Computed values

| crystal | symmetry | system | functional | remark | result |
|---|---|---|---|---|---|
| HfSiO4 | I41/amd | Fe on Hf's site, charge +1, spin 7/2, about C1 symmetry, nucleus: O with 1 Si at 1.63 Å, 1 Fe at 2.03 Å and 1 Hf at 2.13 Å, 2.03 Å from the atom with the most spin | HSE06 | - | a$_{iso}$(¹⁷O) -8.13 MHz; anisotropic part b of the ¹⁷O hyperfine interaction (A∥ = a$_{iso}$ + 2b) -2.79 MHz; quadrupolar coupling constant χ of oxygen-17 3.10 MHz; quadrupolar asymmetry parameter η$_{Q}$ 0.66; site spin magnetisation (Voronoi-cell integration) 0.125 electrons; local s-channel spin population (PAW-sphere projection) 0.007 electrons |
| InGaZnO4 | P2/m | Re on Ga's site, Ga and Zn ordered in rows, charge +2, spin 1, about Cs symmetry, nucleus: O with 1 Re at 1.81 Å and 2 Zn at 2.08 Å, 1.81 Å from the atom with the most spin | r²SCAN on HSE06 geometries | in a test radical the isotropic part was over 25% off the all-electron value | a$_{iso}$(¹⁷O) -7.69 MHz; anisotropic part b of the ¹⁷O hyperfine interaction (A∥ = a$_{iso}$ + 2b) -10.2 MHz |
| C-type O$_{3}$Y$_{2}$ | - | N replacing O next to a missing Y atom (N$_{O}$–v$_{Y}$), charge -3, spin 1/2, on the Y site with 6 O at a mean 2.28 Å, about C1 symmetry, nucleus: O with 3 Y at 2.13 to 2.23 Å, 3.25 Å from the atom with the most spin | HSE06 | - | a$_{iso}$(¹⁷O) -2.58 MHz; anisotropic part b of the ¹⁷O hyperfine interaction (A∥ = a$_{iso}$ + 2b) -2.03 MHz; quadrupolar coupling constant χ of oxygen-17 -1.15 MHz; quadrupolar asymmetry parameter η$_{Q}$ 0.43; site spin magnetisation (Voronoi-cell integration) 0.013 electrons; p-orbital spin population in the atom's PAW sphere 0.010 electrons |
| β-Ga$_{2}$O$_{3}$ | C2/m | missing Ga atom (v$_{Ga}$), charge +1, spin 1, on the Ga site with 4 O at a mean 1.84 Å, about C1 symmetry, nucleus: O with 1 O at 1.31 Å and 1 Ga at 2.17 Å, 6.62 Å from the atom with the most spin | r²SCAN on HSE06 geometries | a lower, rearranged state exists; the state is in doubt; in a test radical the isotropic part was over 25% off the all-electron value | a$_{iso}$(¹⁷O) -39.5 MHz; anisotropic part b of the ¹⁷O hyperfine interaction (A∥ = a$_{iso}$ + 2b) -48.7 MHz |
| periclase (MgO) | - | Ti replacing Mg next to a H interstitial defect (Ti$_{Mg}$–H$_{i}$), charge -1, spin 1, about C3v symmetry, nucleus: O with 6 Mg at 2.09 to 2.12 Å, 3.61 Å from the atom with the most spin, mean of 3 alike | DD-PBE0 on HSE06 geometries | - | a$_{iso}$(¹⁷O) -0.16 MHz; anisotropic part b of the ¹⁷O hyperfine interaction (A∥ = a$_{iso}$ + 2b) -0.30 MHz; quadrupolar coupling constant χ of oxygen-17 0.12 MHz; site spin magnetisation (Voronoi-cell integration) 0.002 electrons |
| hexagonal La$_{2}$O$_{3}$ | P$\bar{3}$m1 | Hf replacing La next to N replacing O (Hf$_{La}$–N$_{O}$), charge +1, spin 1/2, on the O site with 6 La at a mean 2.73 Å, about C1 symmetry, nucleus: O with 4 La at 2.36 to 2.48 Å, 4.88 Å from the atom with the most spin | r²SCAN on HSE06 geometries | this charge is never the stable one; in a test radical the isotropic part was over 25% off the all-electron value | a$_{iso}$(¹⁷O) -5.53 MHz; anisotropic part b of the ¹⁷O hyperfine interaction (A∥ = a$_{iso}$ + 2b) -2.44 MHz |
| monoclinic ZrO2 | P21/c | Se on O's site, charge -1, spin 1/2, on the O site with 3 Zr at a mean 2.09 Å, about C1 symmetry, nucleus: O with 4 Zr at 2.15 to 2.27 Å, 2.27 Å from the atom with the most spin | PBEsol on HSE06 geometries | - | a$_{iso}$(¹⁷O) 1.81 MHz; anisotropic part b of the ¹⁷O hyperfine interaction (A∥ = a$_{iso}$ + 2b) -1.87 MHz; quadrupolar coupling constant χ of oxygen-17 -0.83 MHz; site spin magnetisation (Voronoi-cell integration) 0.023 electrons |
| monoclinic HfO2 | P21/c | Pd on Hf's site, charge -1, spin 1/2, about C1 symmetry, nucleus: O with 1 Pd at 1.97 Å and 2 Hf at 2.02 to 2.11 Å, 1.97 Å from the atom with the most spin | r²SCAN on HSE06 geometries | in a test radical the isotropic part was over 25% off the all-electron value | a$_{iso}$(¹⁷O) -16.9 MHz; anisotropic part b of the ¹⁷O hyperfine interaction (A∥ = a$_{iso}$ + 2b) -3.89 MHz |
| theta-Al$_{2}$O$_{3}$ | - | Hf replacing Al next to a H interstitial defect (Hf$_{Al}$–H$_{i}$), charge -1, spin 1/2, on the Al site with 6 O at a mean 1.93 Å, about Cs symmetry, nucleus: O with 3 Al at 1.77 to 1.82 Å, 3.48 Å from the atom with the most spin | DD-PBE0 on HSE06 geometries | - | a$_{iso}$(¹⁷O) -67.9 MHz; anisotropic part b of the ¹⁷O hyperfine interaction (A∥ = a$_{iso}$ + 2b) -8.00 MHz; quadrupolar coupling constant χ of oxygen-17 3.65 MHz; site spin magnetisation (Voronoi-cell integration) 0.054 electrons |
| wurtzite ZnO | P63mc | Ag on Zn's site next to N on O's site, charge 0, spin 1, about C1 symmetry, nucleus: O with 3 Zn at 1.94 to 1.95 Å and 1 Ag at 2.23 Å, 3.46 Å from the atom with the most spin | HSE06 | the ground state is unsure | a$_{iso}$(¹⁷O) -7.40 MHz; anisotropic part b of the ¹⁷O hyperfine interaction (A∥ = a$_{iso}$ + 2b) -4.69 MHz; quadrupolar coupling constant χ of oxygen-17 0.88 MHz; quadrupolar asymmetry parameter η$_{Q}$ 0.43; site spin magnetisation (Voronoi-cell integration) 0.063 electrons; local s-channel spin population (PAW-sphere projection) 0.002 electrons |
| tetragonal GeO$_{2}$ | - | Ga replacing Ge next to Ga replacing Ge (Ga$_{Ge}$–Ga$_{Ge}$), charge 0, spin 1, about Cs symmetry, nucleus: O with 3 Ge at 1.89 to 1.90 Å, 4.9 Å from the atom with the most spin, mean of 2 alike | DD-PBE0 on HSE06 geometries | - | a$_{iso}$(¹⁷O) -2.21 MHz; anisotropic part b of the ¹⁷O hyperfine interaction (A∥ = a$_{iso}$ + 2b) -2.88 MHz; quadrupolar coupling constant χ of oxygen-17 7.71 MHz; site spin magnetisation (Voronoi-cell integration) 0.029 electrons |
| α-quartz O$_{2}$Si | - | S replacing O next to a Na interstitial defect (S$_{O}$–Na$_{i}$), charge 0, spin 1/2, about C1 symmetry, nucleus: O with 2 Si at 1.59 to 1.73 Å and 1 Na at 2.48 Å, 1.73 Å from the atom with the most spin | r²SCAN on HSE06 geometries | in a test radical the isotropic part was over 25% off the all-electron value | a$_{iso}$(¹⁷O) -119 MHz; anisotropic part b of the ¹⁷O hyperfine interaction (A∥ = a$_{iso}$ + 2b) -18.2 MHz |